Calculated properties

Ta3NbC4 in No. 65, phosphorus replacing carbon (PC) (next to 1 Nb and 5 Ta), substituted fraction x = 1/16
functional: DFT-PBE
electronic DOS in a window of about ±0.4 eV centered on the Fermi energy: 0.328 states/eV per atom

In3GaSb2N2 in No. 6
functional: BLYP
electronic DOS in a window of about ±0.4 eV centered on the Fermi energy: 0.169 states/eV per atom

Ge5Sn in P3m1
functional: PW91
electronic DOS in a window of about ±0.4 eV centered on the Fermi energy: 0.078 states/eV per atom

CaFe2PAs in I4mm
functional: DFT (LDA)
electronic DOS in a window of about ±0.4 eV centered on the Fermi energy: 0.552 states/eV per atom